Computed values

optB88-vdW gives trigonal Ta2 W1 (11-20) in P-3m1 (film thickness 9.1 Å) a density of states within about 0.2 eV of the Fermi energy of 0.992 states/eV per atom. DFT-HSE06 gives the (110) surface of Ti2NbIn in P4/mmm (4.7 Å film) a density of states within about 0.2 eV of the Fermi energy of 0.851 states/eV per atom. DFT-PBEsol gives the (11-20) surface of CoPt2Cu2 in R3m (6.7 Å film) a density of states within about 0.2 eV of the Fermi energy of 0.880 states/eV per atom, a spin polarization near E<sub>F</sub> of -41.02 % and a highest spin magnetic moment among all atomic sites of 1.954 μ_B. DFT-HSE06 predicts that monoclinic Al3 Ga1 Ge2 W3 in C2 has a density of states within about 0.2 eV of the Fermi energy of 0.219 states/eV per atom. r²SCAN+SOC gives hexagonal Ga1 Mg2 Ru1 (10-10) in P6<sub>3</sub>/mmc (film thickness 14.9 Å) a density of states within about 0.2 eV of the Fermi energy of 0.555 states/eV per atom. HISS gives tetragonal Mo2 Ni1 Ru1 (100) in I4/mmm (film thickness 5.7 Å) a density of states within about 0.2 eV of the Fermi energy of 0.665 states/eV per atom. DFT-r2SCAN gives a (110) film of IrCoAl2 (about 10 Å thick, with Si for the outermost Al) a density of states within about 0.2 eV of the Fermi energy of 0.374 states/eV per atom. MVS gives trigonal Ag5 Pd1 Sn2 (11-20) in P3m1 (film thickness 7.7 Å) (remark: doubtful) a density of states within about 0.2 eV of the Fermi energy of 0.347 states/eV per atom. DFT-r2SCAN predicts that tetragonal Co1 Ir2 Ru1 (110) in P4/mmm (film thickness 5.7 Å) (remark: doubtful) has a density of states within about 0.2 eV of the Fermi energy of 1.035 states/eV per atom, a spin polarization near E<sub>F</sub> of -8.28 % and a highest spin magnetic moment among all atomic sites of 2.061 μ_B. DFT (LDA) predicts that rhombohedral Hf1 P2 Y1 (11-20) in R-3m (film thickness 5.7 Å) has a density of states within about 0.2 eV of the Fermi energy of 0.432 states/eV per atom. PBEsol+SOC predicts that a thin film exposing the (001) face of Ag1 Fe2 Pd6 (thickness t ≈ 8 Å (ordered-cell indices), Ni substitution at the outermost Fe sites) has a density of states within about 0.2 eV of the Fermi energy of 1.496 states/eV per atom, a highest spin magnetic moment among all atomic sites of 0.987 μ_B and a largest orbital moment magnitude on any atom of 0.144 μ_B. r²SCAN+SOC predicts that tetragonal Al2 Au2 Sr1 (100) in I4/mmm (film thickness 4.3 Å) has a density of states within about 0.2 eV of the Fermi energy of 0.813 states/eV per atom.